First-principles data

| Formula | Space group | System | Functional | Theoretical E_g [eV] | lab value |
|---|---|---|---|---|---|
| tetragonal Fe₂CoB₂ | P4/mbm, no. 127 | - | HSE06 | 0.0 | - |
| tetragonal KMg₄PAs₂ | P4/mmm, no. 123 | at a pressure of 1 GPa | GLLB-SC | 2.5 | - |
| orthorhombic vanadium(II) sulfide (VS) | Pnma, no. 62 | uniaxial [100] strain of +0.8% | PBEsol+DMFT | 0.0 | - |
| orthorhombic SrCaMg₂Ag₄ | Pmm2, no. 25 | biaxially strained by +2.4% in the (010) plane | r2SCAN-L | 0.0 | - |
| triclinic C₁₄H₁₄N₄O₄ | P1̄, no. 2 | at a pressure of 4 GPa | HSE06+D3(BJ) | 3.0 | - |
| double perovskite Ca₂LaNbO₆ | - | uniaxial [001] strain of +1% | HSE06 | 4.8 | - |
| tetragonal Ba₂CdN₂ | I4/mmm, no. 139 | - | rSCAN | 0.6 | - |
| trigonal BaIrRhO₆ | P3̄1m, no. 162 | - | LDA | 0.0 | - |
| triclinic C₁₈H₄Cl₄N₄S₄ | P1̄, no. 2 | at a pressure of 2 GPa | HSEsol | 1.8 | - |
| cubic Cr₃Co | Pm3̄n, no. 223 | uniaxial [001] strain of +1.6% | PBEsol+DMFT | 0.0 | - |
| rhombohedral CdTi₂C | R3̄m, no. 166 | - | r²SCAN | 0.0 | - |
| RuPt2AgAu4 | R-3m | - | PBEsol+DMFT | 0.0 | - |
| trigonal Zr₅SSe₉ | P3m1, no. 156 | at a pressure of 3 GPa | r2SCAN+D3(BJ) | 0.3 | - |
| monoclinic RbTaP₂O₈ | C2/m, no. 12 | - | DD-RSH-CAM | 7.3 | - |
| rhombohedral MgZn₅Se₆ | R3, no. 146 | - | LDA | 1.5 | - |
| cubic Sr₃ZnO₄ | Pm3̄m, no. 221 | - | HSE06 | 1.3 | - |
| tetragonal AuSb₄ | I4₁/a, no. 88 | - | LDA | 0.0 | - |
| hexagonal Hf₂Ti₂Al₃ | P6/mmm, no. 191 | - | HSE06 | 0.0 | - |
| Bi5SeS4 | Immm | - | LDA | 0.0 | - |
| In3BN2As2 | Cm | - | HSE06 | 0.0 | - |
| hexagonal tungsten monocarbide | P6̄m2, no. 187 | uniaxial [11̄00] strain of -2.4% | LDA | 0.0 | unstrained WC (P-6m2): band gap = 0 eV (a metal, no gap) |
| orthorhombic Ti₃Ni₅Al₄ | Pmm2, no. 25 | - | PBEsol | 0.0 | - |
| monoclinic SnGe₃Se₃Te | Pm, no. 6 | under biaxial strain of +2.4% in the (001) plane, other dimensions fixed | PBE0@PBE | 1.8 | - |
| rhombohedral SrCaS₂O₈ | R3̄, no. 148 | uniaxial [0001] strain of -1.6% | HSE06 | 8.1 | - |